Calculated properties

We ran r2SCAN meta-GGA on ScInIrO6 (space group P-31c) and found that its m_e* (DOS) is 4.1 m0, its conduction band effective density of states N_c at 300 K is 2.1e+20 cm^-3, its energy difference from the first conduction band to the next with the same spin is 0.00 eV, its effective mass of a hole (m*_h) is 3.4 m0, its valence-band density-of-states effective mass is 4.1 m0 and its effective density of states at the valence band edge at 300 K is 2.1e+20 cm^-3.
When Sc2Fe (space group I4/mmm) is calculated with r2SCAN meta-GGA, the ω_p is 1.85 eV, the √⟨v_F²⟩ is 2.82 ×10⁵ m/s, the interconnect figure of merit ρλ is 44.7 ×10⁻¹⁶ Ω m², the minimum plasma frequency is 1.22 eV, the largest principal value of ω_p is 2.69 eV and the electrical resistivity times electron mean free path (ρ·λ) for transport along the best axis is 22.9 ×10⁻¹⁶ Ω m².
When RaCuScS3 (space group Cmcm) is calculated with r2SCAN meta-GGA, the EFG tensor eigenvalue V_zz for Ra is 18.3 ×10²¹ V/m², the (V_xx − V_yy)/V_zz at the Ra site is 0.46, the EFG tensor eigenvalue V_zz for Cu is -0.74 ×10²¹ V/m², the (V_xx − V_yy)/V_zz at the Cu site is 0.14, the abs(C_Q) for Cu is 3.92 MHz and the highest ν_NQR(Cu) is 1.97 MHz.
When ScTiMo2C3 (space group Cm) is calculated with r2SCAN meta-GGA, the d_NN(Mo–C) is 2.05 Å, the d_NN(Ti–C) is 2.09 Å and the d_NN(Sc–C) is 2.19 Å.